DFT results

Compound & Space group & Case & Functional & Shortest bond length of F at the dislocation core in the -1 charge state [Å] & Löwdin charge on F at the dislocation core in charge state -1 [e] & Separation between the most favourable binding site and the centre of the dislocation core in charge state -1 [Å] & Excess Voronoi cell volume in the defect-free core at its preferred segregation site (charge state -1) [%] \\
\hline
aluminium phosphide & F$\bar{4}$3m & F_i at the 30° Al-core Shockley partial, Burgers vector 1/6⟨112⟩, line along ⟨110⟩, glide plane (111), core structure: glide set, with its core atoms paired along the line, one defect per 15.5 Å of line & r²SCAN & 1.93 & -0.49 & 5.2 & 2.8 \\